{"formula": "orthorhombic (Pca2_1) Hf0.5Zr0.5O2(001) ferroelectric capacitor with Pt(110) electrodes at zero bias", "case": "8 cation planes thick, ordered alloy, fcc Pt strained to fit the film, abrupt single-domain model, polarization counted from cubic fluorite, polarized from bottom to top, with one O moved from the film's outermost layer into the electrode at the bottom interface, one per 79 Å², neutral cell", "xc": "LDA on r2SCAN+rVV10 geometries", "remark": "not checked against measurements; the electrode is strained by up to 5.7%; an electrode reconstructed; the defect is spread over several sites; an unfinished lab check has two electrodes in the wrong order", "energy with that O displaced into the electrode, relative to leaving it in place [eV]": 2.47}